DFT results

| Formula | Symmetry | Case | Theory | Result |
|---|---|---|---|---|
| IrPt2 | P-3m1, trigonal | (10-10)-oriented surface, 16.7 Å slab | PET-OMAD-S (machine-learned potential) | surface energy γ 2.14 J/m² |
| ordered Zr0.75Ti0.25Te2 | R-3m, rhombohedral | - | r²SCAN+D3(BJ) | formation energy -0.98 eV per atom |
| double perovskite Cs2NaBiCl6 | - | O-for-Cl substitution, sublattice concentration 1/18 | LDA | total magnetic moment per cell 1 Bohr magnetons; largest single-site spin moment (m_max) 0.287 Bohr magnetons |
| Sc2TiInO | P4/mmm, tetragonal | vanadium-for-Ti substitution, sublattice concentration 1/6 | PBEsol | substitutional energy 0.84 eV |